DFT results

Q: What does r2SCAN+rVV10 shifted to the HSE06 gap give for SrBSe$_3$ in P2$_1$/c, no. 14?
A: The n(589 nm, E ⊥ ab) is 2.49, the n$_a$(589 nm) is 2.73 and the index of refraction for b-polarized light (589 nm) is 4.36.

Task: estimate the r2SCAN result for LiLa2US6 in P21/c.
Answer: d$_{NN}$(Li–S) 2.57 Å, d$_{NN}$(U–S) 2.59 Å and d$_{NN}$(La–S) 2.89 Å